Calculations on a silicon dangling bond with C_2O back-bonds near the interface of a SiO2 layer on 3C-SiC(001) (0.8 Å into the 3C-SiC from interface 1, total charge 0, reaction: Si• + HF → Si-F + H) with r2SCAN+rVV10 (remark: one path at one site in one model; the released atom ends up bonded, not free; not checked against measurements) yield an energy of the initial state relative to the neutral dangling bond alone and HF in the gas of -0.50 eV and an energy of the transition state relative to the neutral dangling bond alone and HF in the gas of 0.99 eV.